DFT results

formula; case; method; remark; result
interstitial In near the a-SiO2/a-InGaZnO4 interface (model 2); 3.7 Å inside a-SiO2 from interface 2, O coordination number 4 (q = +3) and 1 (q = +1); HSE06; "one site in one model; a metastable level; includes a wider rearrangement of the stack; not converged with the cell's size; this method missed its lab check"; "(+2/+1) charge transition level above the VBM of amorphous InGaZnO4 2.04 eV; Ec − E(+2/+1), amorphous InGaZnO4 0.58 eV; (+2/+1) charge transition level above the VBM of amorphous SiO2 2.97 eV; Ec − E(+2/+1), amorphous SiO2 4.50 eV"
missing O atom with N added, near the boundary of amorphous Al2O3 on amorphous InGaZnO4; distance from interface 2 into the amorphous InGaZnO4: 2.5 Å; HISS; "one site in one model; the defect moves or rebonds away from this site; an unsure charge correction; the same calculation in HSE06 missed its lab check"; (+5/+4) charge transition level above the VBM of amorphous InGaZnO4 1.63 eV